First-principles data

## GaSn (space group Imm2), under biaxial strain of +2% in the (001) plane
SevenNet-l3i5 (machine-learned potential) results
remark: doubtful: it relaxed to a cell whose proportions differ from the given one's by over 8%
volume: 24.2 Å³ per atom

## Ti6GaAs (space group P-6m2), ε_biax = +2% in the (0001) plane, all other strains zero
RPBE results
density of states within about 0.2 eV of the Fermi level: 0.919 states/eV per atom

## FeSe, sheet
PBEsol results
remark: doubtful
density of states within about 0.2 eV of the Fermi level: 0.690 states/eV per atom

## TiTaC2 (space group P4/mmm)
PBE results
formation energy: -0.84 eV per atom

## cubic Ag2O (space group Pn-3m)
LDA results
elastic constant C11: 104.0 GPa
elastic constant C12: 103.4 GPa
elastic constant C44: -3.82 GPa

## CuPt-ordered Ga2PAs
PBEsol results
bulk modulus: 77 GPa

## BaSc2HfO6 (space group R32)
vdW-DF-C09 results
remark: doubtful: it includes the strain energy of another functional's geometry
formation energy: -3.61 eV per atom

## NbZrGe2Si8 (space group Amm2)
r²SCAN+SOC results
calculated band gap: 0.00 eV